First-principles data

We ran PET-OMAD-S (machine-learned potential) on the (11-20) surface of CdIn4As4S (R3m) (4.3 Å film) and found that its surface energy is 0.44 J/m2. When Ga3Al2InN6 (P31m, #157) is calculated with GGA-PBEsol, the static dielectric constant is 10.4. We ran GGA-PBEsol on a (010) surface slab of ordered W0.5Mo0.5Si2 (approximately 8 Å in thickness, {001}-oriented in the parent tetragonal frame, germanium in place of the outermost silicon) (remark: doubtful) and found that its density of states within about 0.2 eV of the Fermi level is 0.553 states/eV per atom. When a neutral Se interstitial in rock-salt SrSe (Fm-3m) (32-atom cell) is calculated with r²SCAN, the largest shift of a host atom is 0.531 Å. When TiWGe2Si2 (F222, #22) is calculated with GGA-PBEsol, the formation energy is -0.35 eV/atom. We ran GGA-PBE on In4P2AsSb(010) (Cm, #8) (4.4 Å slab) and found that its calculated band gap is 1.54 eV. We ran GGA-PBE on a neutral Sb_As center (site 5 of 7) in SbAs7 (Pm, #6) (simulation box of 64 atoms) (remark: doubtful) and found that its density of states within about 0.4 eV of the Fermi level is 0.142 states/eV per atom. When CoNi4Cu (Cm, #8) is calculated with GGA-PBE, the mean distance from Co to its 12 nearest neighbours is 2.496 Å and the mean distance from Ni to its 12 nearest neighbours is 2.501 Å. When Cs3CuAu2Zr3N6 (C222, #21) is calculated with MACE-MPA-0 (machine-learned potential) (remark: doubtful: the cell and its end members may not have kept one structure), the energy of mixing from CsCuZrN2 and CsAuZrN2 in the P-4m2 structure is -9.707 meV/atom. We ran GGA-PBE on TiNbC2 (R-3m, #166) and found that its density of states within about 0.4 eV of the Fermi level is 0.315 states/eV per atom. When LuNi2B2C(100) (I4/mmm, #139) (5.1 Å slab) is calculated with GGA-PBE, the density of states within about 0.2 eV of the Fermi level is 0.523 states/eV per atom. When the (110) surface of TiCrN2 (P4/mmm) (6.2 Å film) is calculated with GGA-PBE, the work function is 3.33 eV.